First-principles data

crystal, system, functional, remark, energy (enthalpy) relative to AcBbA BcCaB stacking [meV per unit cell], interlayer spacing d (between the facing atomic planes) [Å]
bilayer of α-In2Se3-type In2S3 (fourfold side down) on α-In2Se3-type In2S3 (fourfold side up) in AcBbA AbBcA stacking, "under 2 GPa of vertical compressive stress, atomic planes lettered upward, capitals mark anions", r2SCAN+rVV10, "not checked against measurements; a layer's own planes slip at some shifts, so it may keep its form only by symmetry", 207.07, 3.458